Relaxed structures from a DFT study of W on Si's site at the 90° Shockley partial in Si (Fd-3m)

They can include metastable forms and reference structures, such as a clean host or a free molecule. Learned potentials proposed many of the starting structures, and made any amorphous part.

The defect in the dipole's cell (Si575W, charge +1, net moment 1 μB), relaxed in r2SCAN:
576
Lattice="18.8602 -18.9094 0.0129 21.0645 18.9094 -0.0214 0 0 15.3992" pbc="T T T"
Si 19.63 -16.147 0.015
Si 21.82 -15.347 0.016
Si 21.728 -12.989 0.01
Si 17.276 -12.206 0.006
Si 23.914 -12.163 0.01
Si 17.255 -9.841 0.005
Si 23.889 -9.822 0.007
Si 19.483 -9.052 0.006
Si 19.523 -6.691 0.008
Si 26.11 -6.71 0.002
Si 28.321 -5.966 0.032
Si 8.259 -5.882 0.003
Si 15.067 -5.903 0.001
Si 21.753 -5.897 0.006
Si 28.352 -3.631 0.028
Si 34.811 -3.643 0.02
Si 15.17 -3.535 0.002
Si 21.87 -3.539 0.007
Si 3.679 -2.753 0.018
Si 17.446 -2.76 0.004
Si 24.108 -2.744 0
Si 17.743 -0.41 0.013
Si 1.08 0.4 0.034
Si 19.981 0.397 -0.003
Si 20.256 2.748 0.004
Si 7.334 2.792 0
Si 13.741 2.892 0.016
Si 22.501 3.548 0.002
Si 15.951 3.598 0.007
Si 16.014 5.933 0.012
Si 22.612 5.907 0
Si 18.223 6.706 0.003
Si 24.854 6.687 -0.001
Si 11.637 9.061 -0.007
Si 18.248 9.053 0.008
Si 24.888 9.053 -0.003
Si 13.85 9.802 0.036
Si 20.454 9.849 -0.002
Si 27.123 9.837 0.004
Si 20.422 12.206 -0.001
Si 27.101 12.211 -0.005
Si 16.029 12.933 0.001
Si 22.63 12.999 -0.007
Si 22.533 15.358 -0.006
Si 18.106 16.14 -0.003
Si 3.345 -0.394 0.082
Si 7.628 0.429 0.07
Si 13.84 12.136 0.083
Si 30.578 -2.988 0.198
Si 13.35 0.609 0.263
Si 31.311 -0.623 0.622
Si 11.134 0.615 1.254
Si 11.721 -3.429 1.802
Si 33.415 -0.582 1.762
Si 10.572 2.865 1.759
Si 16.297 -16.146 1.925
Si 18.504 -15.345 1.934
Si 18.409 -12.988 1.93
Si 25.018 -12.956 1.921
Si 13.885 -12.264 1.924
Si 20.619 -12.198 1.932
Si 13.886 -9.869 1.919
Si 20.59 -9.841 1.93
Si 27.184 -9.815 1.909
Si 9.428 -9.051 1.926
Si 16.127 -9.066 1.932
Si 29.405 -9.094 1.931
Si 22.8 -9.042 1.934
Si 29.403 -6.773 1.945
Si 16.167 -6.689 1.936
Si 22.831 -6.691 1.934
Si 9.435 -6.643 1.92
Si 18.416 -5.909 1.934
Si 25.047 -5.91 1.93
Si 11.686 -5.829 1.862
Si 25.145 -3.559 1.933
Si 4.833 -3.528 1.945
Si 18.527 -3.545 1.939
Si 20.781 -2.751 1.93
Si 14.059 -2.705 1.906
Si 21.043 -0.398 1.922
Si 27.635 -0.439 1.893
Si 23.307 0.398 1.883
Si 37.709 0.406 1.927
Si 30.384 2.583 1.948
Si 16.965 2.748 1.935
Si 23.605 2.748 1.92
Si 4.069 2.765 1.931
Si 32.719 3.364 1.907
Si 19.189 3.543 1.932
Si 25.889 3.509 1.92
Si 6.222 3.611 1.903
Si 12.707 3.727 1.92
Si 32.71 5.784 1.9
Si 19.295 5.898 1.928
Si 25.976 5.879 1.916
Si 12.729 6.034 1.931
Si 28.247 6.609 1.922
Si 14.946 6.728 1.937
Si 21.516 6.699 1.924
Si 8.338 6.77 1.862
Si 28.266 9.017 1.915
Si 21.554 9.059 1.924
Si 17.153 9.84 1.933
Si 23.777 9.852 1.919
Si 17.121 12.183 1.939
Si 23.755 12.217 1.92
Si 19.31 12.99 1.925
Si 25.978 13.016 1.918
Si 19.208 15.342 1.922
Si 21.395 16.149 1.918
Si 21.081 18.508 1.933
Si 31.592 -5.99 2.024
Si 33.782 -2.88 1.963
Si 27.363 -2.792 1.964
Si 7.058 -2.704 1.952
Si 14.531 -0.377 2.009
Si 4.477 0.418 1.999
Si 16.75 0.394 1.962
Si 14.955 9.055 1.957
Si 6.79 -0.338 2.105
Si 31.608 -3.653 2.162
Si 29.871 0.244 2.281
Si 11.234 -0.344 3.461
Si 10.66 -2.651 3.75
Si 9.463 3.684 3.694
Si 15.057 -13.008 3.848
Si 10.544 -9.877 3.847
Si 26.086 -9.067 3.841
Si 12.772 -9.036 3.836
Si 12.792 -6.635 3.817
Si 8.31 -3.389 3.849
Si 24.311 -0.402 3.828
Si 36.591 -0.412 3.816
Si 26.535 0.363 3.786
Si 34.295 0.354 3.751
Si 33.98 2.712 3.82
Si 13.68 2.779 3.826
Si 22.512 3.545 3.844
Si 36.204 3.537 3.828
Si 22.623 5.909 3.843
Si 9.444 6.009 3.764
Si 31.602 6.625 3.833
Si 24.867 6.695 3.836
Si 24.906 9.069 3.838
Si 20.444 9.839 3.848
Si 27.148 9.861 3.83
Si 20.415 12.196 3.847
Si 27.146 12.255 3.833
Si 22.621 12.991 3.842
Si 22.52 15.348 3.839
Si 19.632 -16.141 3.862
Si 21.822 -15.34 3.865
Si 21.725 -12.989 3.858
Si 17.281 -12.212 3.855
Si 23.92 -12.192 3.856
Si 17.258 -9.846 3.853
Si 23.885 -9.848 3.855
Si 19.484 -9.059 3.855
Si 19.522 -6.698 3.856
Si 26.092 -6.74 3.855
Si 28.307 -6.036 3.864
Si 15.055 -5.873 3.859
Si 21.746 -5.902 3.858
Si 8.323 -5.805 3.853
Si 28.337 -3.73 3.876
Si 34.83 -3.62 3.91
Si 15.133 -3.496 3.867
Si 21.857 -3.547 3.855
Si 3.655 -2.758 3.859
Si 24.084 -2.756 3.855
Si 17.429 -2.747 3.866
Si 3.334 -0.398 3.871
Si 17.727 -0.397 3.925
Si 1.102 0.41 3.851
Si 13.431 0.421 3.901
Si 19.996 0.395 3.881
Si 20.266 2.748 3.855
Si 26.982 2.696 3.859
Si 7.289 2.895 3.855
Si 29.327 3.383 3.913
Si 15.898 3.543 3.855
Si 29.355 5.797 3.873
Si 15.992 5.894 3.857
Si 18.205 6.682 3.851
Si 11.638 6.771 3.853
Si 18.239 9.032 3.851
Si 11.636 9.091 3.863
Si 13.852 9.819 3.879
Si 13.841 12.146 3.914
Si 16.025 12.95 3.873
Si 18.118 16.148 3.853
Si 30.467 -2.868 4.083
Si 7.7 0.605 4.121
Si 29.925 -0.612 4.552
Si 9.904 0.606 5.12
Si 27.71 -0.601 5.548
Si 10.44 2.851 5.626
Si 11.713 -3.436 5.735
Si 37.714 0.402 5.726
Si 8.351 6.75 5.715
Si 16.293 -16.151 5.782
Si 18.502 -15.353 5.789
Si 18.406 -12.993 5.785
Si 25.015 -12.942 5.795
Si 13.933 -12.206 5.773
Si 20.616 -12.205 5.786
Si 13.911 -9.83 5.762
Si 20.584 -9.848 5.784
Si 27.191 -9.826 5.762
Si 22.793 -9.056 5.78
Si 29.398 -9.063 5.797
Si 9.427 -9.047 5.772
Si 16.147 -9.047 5.776
Si 16.182 -6.68 5.775
Si 22.819 -6.708 5.784
Si 29.399 -6.74 5.81
Si 9.434 -6.645 5.775
Si 18.428 -5.905 5.781
Si 25.03 -5.936 5.78
Si 11.682 -5.833 5.756
Si 25.101 -3.6 5.788
Si 4.814 -3.543 5.774
Si 18.541 -3.546 5.781
Si 27.311 -2.884 5.781
Si 33.71 -2.793 5.804
Si 7.027 -2.706 5.766
Si 14.022 -2.699 5.816
Si 20.792 -2.749 5.784
Si 21.08 -0.399 5.795
Si 33.414 -0.43 5.761
Si 4.316 0.412 5.823
Si 16.594 0.4 5.849
Si 23.322 0.405 5.78
Si 16.951 2.742 5.782
Si 30.628 2.675 5.849
Si 4.069 2.776 5.78
Si 23.599 2.757 5.772
Si 19.181 3.536 5.775
Si 25.87 3.531 5.762
Si 32.85 3.509 5.772
Si 6.229 3.632 5.799
Si 12.653 3.581 5.753
Si 12.698 5.926 5.763
Si 19.291 5.896 5.775
Si 25.968 5.899 5.763
Si 32.776 5.883 5.759
Si 14.913 6.684 5.778
Si 21.515 6.692 5.767
Si 28.224 6.668 5.762
Si 14.941 9.022 5.791
Si 21.552 9.053 5.769
Si 28.255 9.054 5.758
Si 17.147 9.807 5.777
Si 23.775 9.844 5.762
Si 17.13 12.148 5.777
Si 23.748 12.209 5.763
Si 19.312 12.986 5.772
Si 25.969 13.004 5.754
Si 19.228 15.344 5.773
Si 21.413 16.151 5.769
Si 21.112 18.514 5.754
Si 31.603 -5.997 5.852
Si 6.525 -0.372 5.883
Si 14.269 -0.338 5.947
Si 31.584 -3.672 5.954
Si 31.227 0.372 6.224
Si 9.812 -0.374 7.306
Si 10.411 -2.681 7.592
Si 26.804 0.351 7.572
Si 34.516 0.37 7.642
Si 9.459 3.675 7.586
Si 9.435 5.998 7.641
Si 19.632 -16.146 7.718
Si 21.822 -15.345 7.719
Si 15.064 -12.994 7.706
Si 21.731 -12.986 7.712
Si 17.286 -12.2 7.711
Si 23.918 -12.157 7.711
Si 10.547 -9.856 7.702
Si 17.26 -9.833 7.708
Si 23.896 -9.814 7.709
Si 12.784 -9.049 7.688
Si 19.487 -9.049 7.709
Si 26.105 -9.031 7.687
Si 12.816 -6.664 7.669
Si 19.524 -6.687 7.711
Si 26.131 -6.69 7.705
Si 8.26 -5.88 7.699
Si 15.073 -5.895 7.702
Si 21.753 -5.895 7.711
Si 28.343 -5.92 7.728
Si 28.4 -3.574 7.745
Si 34.832 -3.643 7.685
Si 8.186 -3.508 7.693
Si 15.174 -3.529 7.704
Si 21.868 -3.535 7.714
Si 3.678 -2.754 7.72
Si 17.45 -2.757 7.707
Si 24.106 -2.741 7.712
Si 17.752 -0.408 7.717
Si 24.478 -0.399 7.654
Si 36.727 -0.41 7.676
Si 1.084 0.401 7.739
Si 19.995 0.396 7.702
Si 20.256 2.748 7.701
Si 27.018 2.716 7.653
Si 34.004 2.708 7.706
Si 7.333 2.792 7.699
Si 13.74 2.89 7.714
Si 22.5 3.548 7.693
Si 29.317 3.474 7.679
Si 36.216 3.549 7.699
Si 15.95 3.596 7.703
Si 16.015 5.93 7.703
Si 22.61 5.908 7.694
Si 29.35 5.863 7.679
Si 11.64 6.739 7.683
Si 18.223 6.706 7.702
Si 24.85 6.69 7.685
Si 31.604 6.654 7.679
Si 11.64 9.063 7.693
Si 18.249 9.052 7.706
Si 24.887 9.057 7.688
Si 13.855 9.799 7.716
Si 20.455 9.85 7.696
Si 27.117 9.853 7.677
Si 13.847 12.125 7.737
Si 20.423 12.206 7.698
Si 27.098 12.222 7.681
Si 16.032 12.932 7.69
Si 22.631 13 7.693
Si 22.532 15.358 7.699
Si 18.12 16.135 7.694
Si 3.348 -0.395 7.784
Si 7.628 0.429 7.77
Si 30.609 -2.835 7.925
Si 13.349 0.608 7.962
Si 31.132 -0.575 8.457
Si 11.134 0.613 8.952
Si 33.347 -0.621 9.402
Si 11.722 -3.423 9.502
Si 10.572 2.863 9.457
Si 16.308 -16.149 9.641
Si 18.513 -15.344 9.643
Si 18.412 -12.986 9.635
Si 25.018 -12.955 9.622
Si 13.89 -12.25 9.627
Si 20.622 -12.194 9.635
Si 13.891 -9.858 9.621
Si 20.596 -9.836 9.632
Si 27.183 -9.816 9.608
Si 16.131 -9.06 9.634
Si 29.399 -9.092 9.629
Si 9.428 -9.033 9.627
Si 22.806 -9.033 9.634
Si 29.401 -6.769 9.637
Si 16.171 -6.683 9.638
Si 22.843 -6.681 9.635
Si 9.436 -6.631 9.621
Si 18.419 -5.904 9.637
Si 25.059 -5.891 9.63
Si 11.688 -5.821 9.563
Si 4.833 -3.532 9.646
Si 18.531 -3.54 9.643
Si 25.165 -3.537 9.641
Si 33.773 -2.911 9.622
Si 14.061 -2.702 9.607
Si 20.785 -2.746 9.637
Si 21.072 -0.395 9.625
Si 27.656 -0.39 9.63
Si 23.352 0.399 9.583
Si 37.703 0.4 9.629
Si 4.071 2.764 9.632
Si 16.965 2.752 9.634
Si 23.607 2.753 9.606
Si 32.715 3.399 9.61
Si 19.19 3.544 9.63
Si 25.885 3.517 9.587
Si 6.223 3.611 9.604
Si 12.707 3.724 9.619
Si 32.715 5.813 9.604
Si 19.295 5.899 9.627
Si 25.972 5.893 9.6
Si 12.731 6.031 9.628
Si 14.951 6.718 9.629
Si 21.517 6.699 9.621
Si 28.217 6.7 9.591
Si 8.337 6.769 9.562
Si 14.961 9.041 9.635
Si 21.554 9.059 9.623
Si 28.249 9.077 9.599
Si 17.154 9.84 9.631
Si 23.778 9.851 9.616
Si 17.12 12.185 9.633
Si 23.755 12.215 9.619
Si 19.311 12.988 9.626
Si 25.979 13.012 9.617
Si 19.198 15.339 9.632
Si 21.389 16.145 9.625
Si 21.078 18.504 9.634
Si 31.611 -6.07 9.691
Si 7.059 -2.705 9.652
Si 27.382 -2.747 9.663
Si 14.532 -0.374 9.709
Si 4.48 0.417 9.701
Si 16.751 0.398 9.661
Si 30.35 2.73 9.662
Si 31.634 -3.762 9.801
Si 6.791 -0.339 9.805
Si 29.821 0.45 10.124
Si 11.234 -0.343 11.161
Si 34.238 0.301 11.421
Si 9.464 3.679 11.393
Si 15.044 -13.023 11.549
Si 12.773 -9.028 11.538
Si 26.102 -9.04 11.539
Si 12.794 -6.629 11.519
Si 28.339 -5.959 11.549
Si 10.661 -2.649 11.451
Si 36.562 -0.421 11.507
Si 1.103 0.41 11.55
Si 26.583 0.401 11.535
Si 33.95 2.675 11.516
Si 13.682 2.78 11.526
Si 26.96 2.755 11.541
Si 22.515 3.546 11.537
Si 36.181 3.518 11.53
Si 29.236 3.606 11.546
Si 22.623 5.91 11.541
Si 29.312 5.948 11.537
Si 9.443 6.002 11.462
Si 31.593 6.647 11.531
Si 24.866 6.696 11.532
Si 11.637 6.762 11.55
Si 24.905 9.07 11.537
Si 20.445 9.838 11.549
Si 27.144 9.87 11.54
Si 20.414 12.195 11.549
Si 27.144 12.26 11.539
Si 22.621 12.988 11.543
Si 22.517 15.344 11.543
Si 19.642 -16.14 11.566
Si 21.83 -15.335 11.567
Si 21.732 -12.981 11.559
Si 17.272 -12.219 11.557
Si 23.927 -12.18 11.556
Si 10.546 -9.862 11.55
Si 17.255 -9.852 11.555
Si 23.899 -9.831 11.554
Si 19.483 -9.059 11.556
Si 19.526 -6.697 11.557
Si 26.124 -6.7 11.551
Si 15.055 -5.87 11.56
Si 21.753 -5.895 11.558
Si 8.322 -5.802 11.557
Si 28.435 -3.623 11.561
Si 34.783 -3.62 11.597
Si 15.133 -3.493 11.568
Si 21.869 -3.539 11.559
Si 8.311 -3.387 11.551
Si 3.655 -2.764 11.562
Si 17.427 -2.744 11.567
Si 24.1 -2.738 11.559
Si 3.334 -0.404 11.57
Si 17.729 -0.394 11.622
Si 24.348 -0.387 11.55
Si 13.431 0.423 11.6
Si 20 0.397 11.574
Si 20.268 2.75 11.552
Si 7.289 2.891 11.555
Si 15.899 3.547 11.556
Si 15.992 5.898 11.559
Si 18.206 6.684 11.551
Si 18.238 9.034 11.552
Si 11.633 9.081 11.554
Si 13.863 9.769 11.57
Si 13.864 12.083 11.571
Si 16.023 12.947 11.571
Si 18.085 16.14 11.562
Si 30.611 -2.801 11.686
Si 7.701 0.602 11.821
Si 30.05 0.356 12.58
Si 9.905 0.605 12.822
Si 10.441 2.85 13.326
Si 11.712 -3.436 13.436
Si 27.818 -0.453 13.354
Si 37.703 0.4 13.411
Si 30.387 2.625 13.352
Si 32.717 3.375 13.439
Si 8.347 6.739 13.411
Si 21.105 18.513 13.447
Si 16.288 -16.153 13.477
Si 18.499 -15.353 13.487
Si 18.407 -12.992 13.483
Si 25.012 -12.947 13.493
Si 13.886 -12.257 13.468
Si 20.619 -12.199 13.484
Si 13.888 -9.865 13.459
Si 20.593 -9.839 13.482
Si 27.179 -9.84 13.457
Si 16.129 -9.068 13.475
Si 29.384 -9.09 13.489
Si 9.425 -9.047 13.478
Si 22.805 -9.038 13.478
Si 29.349 -6.769 13.495
Si 16.173 -6.695 13.474
Si 22.843 -6.684 13.48
Si 9.433 -6.646 13.478
Si 31.59 -6.19 13.524
Si 18.42 -5.913 13.479
Si 25.061 -5.893 13.474
Si 11.681 -5.833 13.457
Si 18.536 -3.551 13.479
Si 4.817 -3.547 13.478
Si 25.171 -3.541 13.478
Si 20.788 -2.751 13.481
Si 27.402 -2.78 13.464
Si 33.681 -2.823 13.537
Si 7.028 -2.707 13.468
Si 14.021 -2.698 13.516
Si 33.389 -0.451 13.483
Si 21.069 -0.399 13.491
Si 4.316 0.409 13.522
Si 16.591 0.403 13.545
Si 23.306 0.41 13.478
Si 16.952 2.745 13.484
Si 4.071 2.773 13.48
Si 23.589 2.761 13.474
Si 19.185 3.537 13.474
Si 25.855 3.544 13.467
Si 6.229 3.628 13.498
Si 12.654 3.58 13.453
Si 32.716 5.792 13.45
Si 12.699 5.925 13.463
Si 19.293 5.897 13.476
Si 25.96 5.909 13.468
Si 14.914 6.684 13.486
Si 21.518 6.69 13.469
Si 28.214 6.683 13.487
Si 14.94 9.022 13.505
Si 21.553 9.051 13.471
Si 28.249 9.063 13.477
Si 17.146 9.81 13.479
Si 23.777 9.84 13.466
Si 17.124 12.152 13.48
Si 23.749 12.204 13.466
Si 19.308 12.986 13.474
Si 25.971 12.999 13.464
Si 19.212 15.343 13.475
Si 21.402 16.149 13.468
Si 31.62 -3.909 13.641
Si 6.525 -0.373 13.582
Si 14.268 -0.336 13.646
W 31.243 -1.48 13.697
Si 9.813 -0.374 15.008
Si 10.41 -2.682 15.293
Si 26.727 0.365 15.298
Si 9.46 3.675 15.286
Si 9.435 5.998 15.34
Si 15.051 -13.006 15.397
Si 10.54 -9.884 15.398
Si 12.775 -9.066 15.386
Si 26.096 -9.047 15.385
Si 12.811 -6.676 15.366
Si 8.186 -3.509 15.394
Si 24.43 -0.399 15.363
Si 36.736 -0.406 15.37
Si 34.527 0.363 15.353
Si 26.975 2.715 15.373
Si 33.968 2.685 15.375
Si 29.292 3.367 15.361
Si 36.185 3.54 15.379
Si 29.351 5.786 15.378
Si 31.589 6.614 15.376
Si 11.64 6.738 15.382
